- polar orthorhombic HfO$_2$ with Ti substituting for 6.25% of the cations, (111)-oriented film at +2% epitaxial strain, biaxial, one Hf$_{30}$Ti$_2$O$_{64}$ special quasirandom structure, uniform switching through the Pbcm phase, oxygen ions passing through the cation planes: r2SCAN+rVV10 mean anion displacement relative to the cations 0.757 Å, mean effective charge of an anion over its switching displacement -2.05 e
- polar orthorhombic (Pca21) ZrO2 with Ni on 6.25% of the cation sites and compensating vacancies on 3.12% of the O sites, stress-free, one quasi-random Zr30Ni2O62 cell, uniform polarization reversal through the tetragonal structure: r2SCAN+rVV10 mean anion displacement relative to the cations 0.484 Å, mean effective charge of an anion over its switching displacement -1.99 e
- polar orthorhombic Hf$_{0.5}$Zr$_{0.5}$O$_2$ whose cation sites are 6.25% Gd and 3.12% Si, with 1.56% of the O sites vacant to compensate, zero stress, single Zr$_{15}$Hf$_{14}$Gd$_2$SiO$_{63}$ SQS, homogeneous polarization switching via Pbcm, O ions crossing the cation planes: r2SCAN+rVV10 mean anion displacement relative to the cations 0.758 Å, mean effective charge of an anion over its switching displacement -2.02 e
- polar Pca2₁ Hf$_{0.5}$Zr$_{0.5}$O$_2$ containing La on 6.25% of cation sites together with compensating O-site vacancies on 1.56% of O sites, biaxially strained (+1%) (111) film, single Hf$_{15}$Zr$_{15}$La$_2$O$_{63}$ SQS, coherent polarization reversal through the tetragonal structure: r2SCAN+rVV10 (remark: the tetragonal structure is no minimum here, so the path may pass by others) mean anion displacement relative to the cations 0.508 Å, mean effective charge of an anion over its switching displacement -1.95 e
- polar Pca2₁ HfO$_2$ containing Bi on 6.25% of cation sites together with compensating O-site vacancies on 1.56% of O sites, zero stress, single Hf$_{30}$Bi$_2$O$_{63}$ SQS, homogeneous polarization switching via Pbcm, O ions crossing the cation planes: r2SCAN+rVV10 mean anion displacement relative to the cations 0.695 Å, mean effective charge of an anion over its switching displacement -2.08 e
- polar Pca2₁ Hf$_{0.5}$Zr$_{0.5}$O$_2$ containing Co on 3.12% of cation sites together with compensating O-site vacancies on 1.56% of O sites, zero stress, single Zr$_{16}$Hf$_{15}$CoO$_{63}$ SQS, homogeneous polarization switching via Pbcm, O ions crossing the cation planes: r2SCAN+rVV10 mean anion displacement relative to the cations 0.700 Å, mean effective charge of an anion over its switching displacement -2.01 e
- Zn-Ti co-doped wurtzite GaN with 4.17% Zn and 4.17% Ti on the cation sites, no applied stress, one quasirandom Ga$_{44}$Zn$_2$Ti$_2$N$_{48}$ supercell, single-domain homogeneous reversal by way of the h-BN-type structure: r2SCAN+rVV10 mean anion displacement relative to the cations 1.272 Å, mean effective charge of an anion over its switching displacement -2.97 e
- Ta,N-codoped polar orthorhombic HfO$_2$ (Pca2₁) with Ta on 12.5% of cation sites and N on 6.25% of anion sites, cell relaxed to zero stress, single Hf$_{28}$Ta$_4$O$_{60}$N$_4$ SQS, all units switched together via the tetragonal structure: r2SCAN+rVV10 (remark: the tetragonal structure is distorted) mean anion displacement relative to the cations 0.572 Å, mean effective charge of an anion over its switching displacement -1.96 e
- Y/Nb co-substituted Pca2₁ ZrO$_2$ (Y on 12.5% of cation sites, Nb on 12.5% of cation sites), cell relaxed to zero stress, single Zr$_{24}$Y$_4$Nb$_4$O$_{64}$ SQS, all units switched together via the tetragonal structure: r2SCAN+rVV10 mean anion displacement relative to the cations 0.564 Å, mean effective charge of an anion over its switching displacement -1.99 e
- polar orthorhombic Hf$_{0.5}$Zr$_{0.5}$O$_2$ whose cation sites are 3.12% La and 3.12% Sc, with 1.56% of the O sites vacant to compensate, cell relaxed to zero stress, single Hf$_{15}$Zr$_{15}$LaScO$_{63}$ SQS, all units switched together via the tetragonal structure: r2SCAN+rVV10 (remark: the tetragonal structure is distorted) mean anion displacement relative to the cations 0.529 Å, mean effective charge of an anion over its switching displacement -1.96 e
- polar Pca2₁ Hf$_{0.5}$Zr$_{0.5}$O$_2$ containing Bi on 12.5% of cation sites together with compensating O-site vacancies on 3.12% of O sites, zero stress, single Hf$_{14}$Zr$_{14}$Bi$_4$O$_{62}$ SQS, homogeneous polarization switching via Pbcm, O ions crossing the cation planes: r2SCAN+rVV10 mean anion displacement relative to the cations 0.760 Å, mean effective charge of an anion over its switching displacement -2.08 e
- wurtzite GaN with Li on 12.5% of the cation sites and Nb on 12.5% of the cation sites, stress-free, one quasi-random Ga36Li6Nb6N48 cell, uniform polarization reversal through the layered hexagonal structure: r2SCAN+rVV10 mean anion displacement relative to the cations 1.136 Å, mean effective charge of an anion over its switching displacement -2.98 e
- polar orthorhombic (Pca21) Hf0.5Zr0.5O2 with Y on 6.25% of the cation sites and compensating vacancies on 1.56% of the O sites, (111) film at +3% biaxial strain, one quasi-random Hf15Zr15Y2O63 cell, uniform polarization reversal with oxygen crossing the cation planes, through Pbcm: r2SCAN+rVV10 mean anion displacement relative to the cations 0.812 Å, mean effective charge of an anion over its switching displacement -2.02 e
- Lu/Ta co-substituted Pca2₁ HfO$_2$ (Lu on 6.25% of cation sites, Ta on 6.25% of cation sites), zero stress, single Hf$_{28}$Lu$_2$Ta$_2$O$_{64}$ SQS, homogeneous polarization switching via Pbcm, O ions crossing the cation planes: r2SCAN+rVV10 mean anion displacement relative to the cations 0.691 Å, mean effective charge of an anion over its switching displacement -2.04 e
- polar orthorhombic (Pca21) ZrO2 with Y on 12.5% of the cation sites and F on 6.25% of the anion sites, stress-free, one quasi-random Zr28Y4O60F4 cell, uniform polarization reversal through the tetragonal structure: r2SCAN+rVV10 (remark: the tetragonal structure is distorted) mean anion displacement relative to the cations 0.554 Å, mean effective charge of an anion over its switching displacement -1.84 e
- polar orthorhombic (Pca21) ZrO2 with Ce on 12.5% of the cation sites, with the dopants filling adjacent cation planes in turn, normal to the polar phase's a axis, stress-free, Zr28Ce4O64 cell, uniform polarization reversal through the tetragonal structure: r2SCAN+rVV10 mean anion displacement relative to the cations 0.560 Å, mean effective charge of an anion over its switching displacement -1.95 e
- polar orthorhombic (Pca21) HfO2 with Lu on 12.5% of the cation sites and compensating vacancies on 3.12% of the O sites, stress-free, one quasi-random Hf28Lu4O62 cell, uniform polarization reversal with oxygen crossing the cation planes, through Pbcm: r2SCAN+rVV10 mean anion displacement relative to the cations 0.752 Å, mean effective charge of an anion over its switching displacement -2.02 e
- wurtzite GaN with 8.33% La on the cation sublattice, (0001)-oriented film at -3% epitaxial strain, biaxial, one Ga$_{44}$La$_4$N$_{48}$ special quasirandom structure, uniform switching through the hexagonal layered (h-BN-type) phase: r2SCAN+rVV10 mean anion displacement relative to the cations 1.394 Å, mean effective charge of an anion over its switching displacement -2.88 e
- wurtzite ZnO with Ti on 2.08% of the cation sites and compensating vacancies on 2.08% of the cation sites, stress-free, one quasi-random Zn46TiO48 cell, uniform polarization reversal through the layered hexagonal structure: r2SCAN+rVV10 mean anion displacement relative to the cations 1.249 Å, mean effective charge of an anion over its switching displacement -1.99 e
- polar orthorhombic (Pca21) ZrO2 with La on 3.12% of the cation sites, Y on 3.12% of the cation sites and compensating vacancies on 1.56% of the O sites, stress-free, one quasi-random Zr30LaYO63 cell, uniform polarization reversal through the tetragonal structure: r2SCAN+rVV10 mean anion displacement relative to the cations 0.524 Å, mean effective charge of an anion over its switching displacement -1.97 e
- Zn-Ti co-doped wurtzite GaN with 16.7% Zn and 16.7% Ti on the cation sites, no applied stress, one quasirandom Ga$_{32}$Zn$_8$Ti$_8$N$_{48}$ supercell, single-domain homogeneous reversal by way of the h-BN-type structure: r2SCAN+rVV10 mean anion displacement relative to the cations 1.258 Å, mean effective charge of an anion over its switching displacement -2.98 e
- polar orthorhombic (Pca21) Hf0.5Zr0.5O2 with Gd on 6.25% of the cation sites and compensating vacancies on 1.56% of the O sites, (001) film at 0% biaxial strain, one quasi-random Hf15Zr15Gd2O63 cell, uniform polarization reversal through the tetragonal structure: r2SCAN+rVV10 mean anion displacement relative to the cations 0.533 Å, mean effective charge of an anion over its switching displacement -1.96 e
- polar Pca2₁ HfO$_2$ containing Sr on 3.12% of cation sites together with compensating O-site vacancies on 1.56% of O sites, -2% biaxially strained (001) film, disorder represented by a single Hf$_{31}$SrO$_{63}$ SQS, concerted polarization flip, polar and spacer layers exchanging roles: r2SCAN+rVV10 mean anion displacement relative to the cations 0.567 Å, mean effective charge of an anion over its switching displacement -2.02 e
- polar orthorhombic (Pca21) Hf0.5Zr0.5O2 with Ce on 6.25% of the cation sites, (111) film at +1% biaxial strain, one quasi-random Hf15Zr15Ce2O64 cell, uniform polarization reversal with oxygen crossing the cation planes, through Pbcm: r2SCAN+rVV10 mean anion displacement relative to the cations 0.737 Å, mean effective charge of an anion over its switching displacement -2.04 e